Simulation summary

Task: estimate the DFT (r2SCAN) result for GaH2F in P4/mmm (remark: without LO-TO splitting).
Answer: highest zone-center phonon 1840 cm-1

Task: estimate the PET-OMAD-S (machine-learned potential) result for Zn2SSe in Pmn21.
Answer: volume 21 Å³/atom

Task: estimate the DFT (LDA) result for CSi2 in Cm.
Answer: formation energy 0.2 eV/atom

Q: What does DFT-PBE give for Ga2PAs in P-4m2 (+1.5% shear strain between [110] and [001]) (remark: doubtful)?
A: The static dielectric constant is 15.

Task: estimate the DFT (r2SCAN) result for Al4PSb2As in Pmm2 (under 8 GPa).
Answer: volume 23 Å³/atom

Task: estimate the DFT-PBEsol result for Pb2TiSnO6 in P4mm.
Answer: volume 13 Å³/atom

Q: What does MS2 give for a nanosheet of PbBi2Te4?
A: The electron affinity is 4.4 eV.

Q: What does MACE-MPA-0 (machine-learned potential) give for BaCaSn2O6 in P4/mmm?
A: The lowest optical phonon at the zone centre (negative if imaginary) is -126.6 cm⁻¹.

Task: estimate the rVV10 result for VMoSTe3 in P3m1.
Answer: magnetic moment 0.2 μB/atom

Q: What does HSEsol give for CrTe in Fm-3m?
A: The largest spin moment on one atom is 3.918 μB.
In the lab, CrTe (NiAs type, P63/mmc) shows an ordered moment of 2.45 μB (for Cr).

Q: What does GW (G0W0@PBE) give for Al2PAs in P3m1 (+3% [0001] uniaxial strain)?
A: The calculated smallest direct gap is 2.833 eV.

Task: estimate the DFT-PBEsol result for CrSO6 in P4mm.
Answer: formation energy -1.1 eV/atom

Task: estimate the DFT (LDA) result for YSc2N3 in Cmcm.
Answer: hole mass (harmonic mean over directions) 0.339 m_e

Q: What does DFT (LDA) give for a sheet of WMoS3Se (remark: doubtful)?
A: The electron affinity is 4.5 eV.

Q: What does DFT-PBE give for Pd4S5F3 in Imm2 (under 6 GPa)?
A: The density of states within about 0.4 eV of the Fermi level is 0.629 states/eV per atom.

Q: What does DFT-PBE give for Fe4Co in Fmmm (-2% [010] uniaxial strain)?
A: The lattice constant a is 2.868 Å, the lattice constant b is 3.939 Å, the lattice constant c is 20.16 Å, the density is 8.235 g/cm³, the mean distance to the nearest neighbour is 2.436 Å and the shortest distance from Co to its first shell of neighbours is 2.436 Å.